First-principles data

TiN (titanium mononitride) (space group Fm-3m), stretched along [100], otherwise unconstrained
functional: r²SCAN
length of the most stretched Ti–N bond at 0% tensile strain: 2.116 Å
length of the most stretched Ti–N bond at 1% tensile strain: 2.137 Å
length of the most stretched Ti–N bond at 2.5% tensile strain: 2.169 Å
length of the most stretched Ti–N bond at 5% tensile strain: 2.222 Å
length of the most stretched Ti–N bond at 7.5% tensile strain: 2.274 Å